DFT results

SnSi2 [P6/mmm] was studied in revPBE, where its N(E) within ~0.2 eV of E$_F$ equals 0.514 states/eV per atom and its mean Fermi speed equals 12.07 10⁵ m/s.

CdSnO$_2$ [P4mm] was studied in DFT-LDA, where its V/N equals 16.1 Å³ per atom.

WZ AlAs (biaxially strained by +3% in the (0001) plane) was studied in GW (G₀W₀@LDA), where its calculated VBM–CBM gap equals 1.58 eV. In the lab, unstrained AlAs (cubic, F-43m) shows a band gap of 2.16 eV (indirect).

ScInGaN$_3$ [P3m1] was studied in PET-OMAD-S (machine-learned potential), where its V/N equals 11.0 Å³ per atom.

Within GGA-PBEsol, Li4TaBiV2O12 [R3] is found to have a lattice parameter along the a axis of 5.085 Å, a c-axis lattice parameter of 27.13 Å, a volumetric mass density of 5.835 g/cm3, a mean NN distance of 1.867 Å, a shortest Ta–X distance (X in the first shell) of 1.873 Å and a maximum distance from Ta to its first-shell neighbors of 1.873 Å.

Within GGA-PBEsol, anatase HfO$_2$ (biaxially strained by -1% in the (001) plane) is found to have a strain along the (001) plane normal of 1.324 %.

Within WC, WC-type VN (uniaxial [1$\bar{1}$00] strain of +3%) is found to have a N(E) within ~0.2 eV of E$_F$ of 0.157 states/eV per atom.

WSiC2 [P3m1] was studied in PET-OMat-S (machine-learned potential), where its G$_H$ equals 72.02 GPa, its E$_{VRH}$ equals 194.9 GPa, its c$_{11}$ equals 338.3 GPa, its c$_{12}$ equals 131.9 GPa, its c$_{13}$ equals 151.3 GPa and its c$_{33}$ equals 475.5 GPa.

Within GGA-PBEsol, Ga$_3$As$_2$Sb [P3m1] (in the In$_3$As$_2$Sb lattice) is found to have a G$_H$ of 25.38 GPa, an E$_{VRH}$ of 52.47 GPa, a c$_{11}$ of 53.48 GPa, a c$_{12}$ of 3.35 GPa, a c$_{13}$ of -0.50 GPa and a c$_{33}$ of 57.19 GPa.

Mg$_2$ZnO$_3$ [P$\bar{3}$m1] was studied in SevenNet-0 (machine-learned potential) (remark: without LO-TO splitting), where its highest phonon wavenumber at q = 0 (without LO–TO splitting) equals 594 1/cm.

In$_3$Al$_5$As$_8$ [P3m1] was studied in r²SCAN, where its formation energy per atom equals -0.51 eV atom⁻¹.

Within HSE06@PBE, MoSSe [P$\bar{6}$m2] is found to have a calculated direct band gap of 1.479 eV.

KBiHf$_2$O$_6$ [Amm2] (biaxially strained by +0.8% in the (001) plane) was studied in GGA-PBE, where its V/N equals 14.5 Å³ per atom.

Within HSE06+D3(BJ), HfSnSiGeO$_8$ [Cm] is found to have a calculated VBM–CBM gap of 3.95 eV.

HfWO$_4$ [Cmmm] (biaxially strained by -1% in the (001) plane) was studied in r²SCAN, where its N(E) within ~0.2 eV of E$_F$ equals 0.739 states/eV per atom, its elastic strain energy equals 2.277 meV atom⁻¹ and its direction-averaged in-plane stress σ$_{ip}$ (positive for tension) equals -3.030 GPa.

AuCuSb2 [P-3m1] was studied in GGA-PBE, where its volumetric mass density equals 9.515 g/cm3, its mean NN distance equals 2.734 Å, its lattice parameter along the a axis equals 4.356 Å, its c-axis lattice parameter equals 5.354 Å and its mean distance between the antimony site and the 6 closest atoms equals 2.851 Å.

Within SevenNet-l3i5 (machine-learned potential), Hf2ZrTiO8 [P-42m] is found to have a V/N of 11.0 Å³ per atom.

Within r²SCAN, HfNi$_3$ [P6$_3$/mmc] is found to have a V/N of 12.6 Å³ per atom.

Zn$_2$SnSiO$_6$ [R3] (biaxially strained by -2.4% in the (0001) plane) was studied in rigid-ion Morse (force field), where its V/N equals 9.8 Å³ per atom.

Within GGA-PBEsol, CdZn$_3$O$_4$ [R3m] (biaxially strained by -0.75% in the (0001) plane) is found to have a V/N of 12.7 Å³ per atom.

FeMg$_3$S$_8$ [R$\bar{3}$] was studied in MACE-MPA-0 (machine-learned potential), where its formation energy per atom equals -0.74 eV atom⁻¹.

In$_3$PSb$_2$ [I4/mmm] (uniaxial [001] strain of -0.8%) was studied in GGA-PBE, where its N(E) within ~0.2 eV of E$_F$ equals 0.612 states/eV per atom, its elastic strain energy equals 0.384 meV atom⁻¹ and its uniaxial tensile stress (negative in compression) equals -0.565 GPa.

Hf$_2$TiGeSi$_4$ [Pm] (uniaxial [010] strain of -1.2%) was studied in GGA-PBE, where its lattice parameter along the a axis equals 5.305 Å, its b-axis lattice constant equals 3.552 Å, its c-axis lattice parameter equals 7.134 Å, its volumetric mass density equals 7.286 g/cm3, its mean NN distance equals 2.506 Å and its shortest Hf–X distance (X in the first shell) equals 2.715 Å.

Ta2SiGe [Immm] was studied in GGA-PBE, where its calculated VBM–CBM gap equals 0.00 eV.